Within LDA, Ni₂SSe [P4mm, #99] (remark: doubtful: it relaxed to a cell whose proportions differ from the given one's by over 8%) is found to have a minimum optical phonon frequency ω_min at the Γ point (imaginary modes negative) of 157.1 1/cm. Ag₅CuBi₂ [Pmm2, #25] was studied in MACE-MPA-0 (machine-learned potential), where its minimum optical phonon frequency ω_min at the Γ point (imaginary modes negative) equals 31.55 1/cm. SiSSe [P3m1, #156] ([1-100], [0001] shear strain component = +0.75%) was studied in PBE+D3(BJ), where its minimum optical phonon frequency ω_min at the Γ point (imaginary modes negative) equals 177.8 1/cm, its average ε_∞ equals 8.595 and its direction-averaged n(0) equals 2.932. An isolated sheet of ZrSnS₄ (+1% in-plane uniaxial strain perpendicular to the shortest lattice vector) was studied in MACE-MPA-0 (machine-learned potential), where its minimum optical phonon frequency ω_min at the Γ point (imaginary modes negative) equals 49.31 1/cm. Within r2SCAN, rock-salt TiN (under uniaxial strain of -3% in the [001] direction) is found to have a minimum optical phonon frequency ω_min at the Γ point (imaginary modes negative) of 503.2 1/cm. Within MACE-MPA-0+D3(BJ) (machine-learned potential), PtS₂ [P-3m1, #164] (+2% (0001) biaxial strain) is found to have a minimum optical phonon frequency ω_min at the Γ point (imaginary modes negative) of 270.8 1/cm. Within r2SCAN+rVV10, MoSeTe [P6₃mc, #186] is found to have a minimum optical phonon frequency ω_min at the Γ point (imaginary modes negative) of 24.57 1/cm. Within PBE+U, an isolated sheet of ZnCl₂ is found to have a minimum optical phonon frequency ω_min at the Γ point (imaginary modes negative) of 115.6 1/cm.